optB88-vdW predicts that orthorhombic W3SeS (#63) has a computed electronic band gap of 0.00 eV.
PBEsol+DMFT predicts that monoclinic Fe3Pd4Ni2 (#12) has a computed electronic band gap of 0.00 eV.
TASK predicts that tetragonal Sc2As(001) (#129) (7.4 Å film) has a computed electronic band gap of 0.00 eV.
HISS gives a (001) slab of KNaZnSe2 (about 8 Å thick (on the ordered crystal's own axes), with O for the outermost Se) a computed electronic band gap of 3.13 eV.
hybrid DFT (HSE06) predicts that La3ScAs4Te4 (Pm) has a computed electronic band gap of 0.37 eV.
hybrid DFT (HSE06) predicts that rhombohedral LaPd2Ga(11-20) (#166) (4.4 Å film) has a computed electronic band gap of 0.00 eV.
HSE06+D3 gives a sheet of Zr3TiS8 (R-3m) (1 layer) a computed electronic band gap of 1.52 eV.
DFT (r2SCAN) predicts that triclinic Au6Cu3Ga2(100) (#2) (4.6 Å film) has a computed electronic band gap of 0.00 eV.
DFT (r2SCAN) predicts that tetragonal MgPt5Zn4(101) (#123) (8.5 Å film) has a computed electronic band gap of 0.00 eV.
hybrid DFT (HSE06) predicts that monoclinic FeAs4(001) (#12) (9.3 Å film) has a computed electronic band gap of 0.00 eV.
MS2 gives SrSiS3 (Pm-3m) a computed electronic band gap of 0.00 eV.
DFT-PBEsol gives rock-salt NpN a computed electronic band gap of 0.00 eV. When it is measured, the band gap is 0 eV (NaCl type, metallic, no gap).
hybrid DFT (HSE06) gives cubic IrGe2(110) (#225) (8.4 Å film) a computed electronic band gap of 0.00 eV.
hybrid DFT (HSE06) gives beta-MoB(100) (4.7 Å film) a computed electronic band gap of 0.00 eV. Experimentally, bulk MoB (β, Cmcm) has a band gap of 0 eV (metallic, no gap).
r2SCAN+rVV10 predicts that orthorhombic YNiGe2(100) (#63) (10.1 Å film) has a computed electronic band gap of 0.00 eV.
HISS gives the (010) surface of Sc4AuSe3 (P2/c) (7.7 Å film) a computed electronic band gap of 0.00 eV.
hybrid DFT (HSE06) gives cubic Ba2Sr6Au (#225) a computed electronic band gap of 0.00 eV.
HISS predicts that orthorhombic Zr2ZnN(100) (#63) (4.9 Å film) has a computed electronic band gap of 0.00 eV.
hybrid DFT (HSE06) gives rhombohedral Sr3Ta2O8 (#166) a computed electronic band gap of 5.75 eV.
hybrid DFT (HSE06) gives MgRhCuSn (F-43m) a computed electronic band gap of 0.00 eV.
hybrid DFT (HSE06) gives Ag2ZrCl6 (R-3) a computed electronic band gap of 3.86 eV.
HISS predicts that tetragonal TiRu5Al4(110) (#123) (8.5 Å film) has a computed electronic band gap of 0.00 eV.
DFT-PBEsol gives rhombohedral AgSnBi(11-20) (#166) (9.0 Å film) a computed electronic band gap of 0.00 eV.
optB88-vdW gives L12 ScRh3 a computed electronic band gap of 0.00 eV.
hybrid DFT (HSE06) predicts that orthorhombic NbNiAs(001) (#62) (10.8 Å film) has a computed electronic band gap of 0.00 eV.
PBEsol+DMFT gives tetragonal Hf5MnFe4 (#123) a computed electronic band gap of 0.00 eV.
AM05 predicts that CaPb2SnTe3S (Pm) has a computed electronic band gap of 0.75 eV.
hybrid DFT (HSE06) gives monoclinic CuGe2As3 (#9) a computed electronic band gap of 0.16 eV.
HISS+SOC gives a (010) slab of MgHgS2 (about 9 Å thick (on the ordered crystal's own axes)) a computed electronic band gap of 2.73 eV.
DFT (r2SCAN) predicts that orthorhombic CaMgSb2 (#59) has a computed electronic band gap of 0.00 eV.
hybrid DFT (HSE06) gives orthorhombic Pd5Sn(010) (#65) (11.4 Å film) a computed electronic band gap of 0.00 eV.
hybrid DFT (HSE06) gives triclinic Mo2O2I7Cl (#1) a computed electronic band gap of 0.00 eV.